Computed values

[r2SCAN+rVV10] SiO₂ (amorphous, surface OH: 4.1 nm⁻²), band of the bend of CH bonded to two C and Hf (the 5th highest in wavenumber of 5 such; 3 modes per cell) at the reacting site before the step O-H* + O-Hf(C5H5)(NMe2)2* → (O)2Hf(C5H5)(NMe2)* + HNMe2 (earlier: HfCp(NMe2)3 binds at O-H and loses NMe2 as HNMe2), cell area 1.5 nm² (remark: such values missed their lab check in r2SCAN+rVV10; one small patch, and a learned potential made the glass): harmonic vibrational frequency of the band's lowest mode = 812 cm-1, harmonic wavenumber of the highest mode in the band = 827 cm-1